Calculated properties

compound	method	remark	log10 of the forward rate constant in s⁻¹ at 200 °C	log10 of the forward rate constant in s⁻¹ at 300 °C	log10 of the forward rate constant in s⁻¹ at 400 °C	log10 of the site-normalized backward rate constant in s⁻¹ at unit coverages, 300 °C
SiC_ad → C_ad + Si_ad on the (110) surface of Mo	harmonic transition-state theory on rev-vdW-DF2	this method missed its lab check on barriers	9.8	10.4	10.8	7.3